First-principles data

## 4H-SiC, C_Si-N_C complex, 4H polytype, charge +1, on the Si site with 4 C at 1.88 to 1.89 Å and the C site with 4 Si at 1.88 to 1.90 Å
r2SCAN meta-GGA results
remark: such values missed their lab check; the frozen core may make Si's shifts 10 to 20% too large
initial-state Si 2p binding-energy shift from the perfect crystal (mean over 3 atoms 2.4 Å from the defect's centre): 0.54 eV
initial-state Si 2p binding-energy shift from the perfect crystal (one atom 3.1 Å from the defect's centre, the lower in value of 2 sorts there): 0.51 eV
initial-state Si 2p binding-energy shift from the perfect crystal (mean over 2 atoms 3.1 Å from the defect's centre, the higher in value of 2 sorts there): 0.57 eV
initial-state Si 2p binding-energy shift from the perfect crystal (mean over 3 atoms 3.8 Å from the defect's centre): 0.56 eV

## Si, B_Si-C_i complex, charge -1
r2SCAN meta-GGA results
remark: such values missed their lab check; one k-point can split like atoms by about 0.3 eV; the frozen core may make Si's shifts 10 to 20% too large
initial-state Si 2p binding-energy shift from the perfect crystal (mean over 4 atoms 4.0 Å from the defect's centre): -0.31 eV